{"compound": "CaTa2O4 (calcium tantalum oxide)", "space_group": "Pmm2", "system": "(010) face", "method": "DFT (r2SCAN)", "work function [eV]": 2.50}
{"compound": "ZrNb6Al5 intermetallic", "space_group": "P6/mmm", "system": "(11-21) face", "method": "DFT (r2SCAN)", "work function [eV]": 4.13}
{"compound": "Sr2GaAl intermetallic", "space_group": "P63/mmc", "system": "(0001) face", "method": "r2SCAN+rVV10", "work function [eV]": 3.04}
{"compound": "LaFe9Si4 (lanthanum iron silicide)", "space_group": "I4/mcm", "system": "(110) face", "method": "DFT (r2SCAN)", "work function [eV]": 3.46}
{"compound": "Ta4SeS", "space_group": "P4/nmm", "system": "(001) face", "method": "r2SCAN+D4", "work function [eV]": 3.70}
{"compound": "Zr2As (zirconium arsenide)", "space_group": "I4/mmm", "system": "(110) face", "method": "r2SCAN+rVV10", "work function [eV]": 3.74}
{"compound": "RuOs3P8 (ruthenium osmium phosphide)", "space_group": "P2/m", "system": "(120) face", "method": "DFT (r2SCAN)", "work function [eV]": 5.04}
{"compound": "GaTh2N2 (gallium thorium nitride)", "space_group": "P4/nmm", "system": "(110) face", "method": "DFT (LDA)", "work function [eV]": 2.59}